Simulation summary

PBEsol on HSE06 geometries run on monoclinic zirconium(IV) oxide, germanium incorporated on the zirconium sublattice neighboring nitrogen incorporated on the oxygen sublattice, charge 0, spin 1/2, on the O site with 3 Zr at a mean 2.09 Å, about C1 symmetry, nucleus: Zr with 6 O at 2.03 to 2.27 Å and 1 N at 2.28 Å, 2.28 Å from the atom with the most spin (remark: this charge is never the stable one) finished: CQ(⁹¹Zr) = 25.7 MHz, atomic spin population (Voronoi partitioning) = -0.002 electrons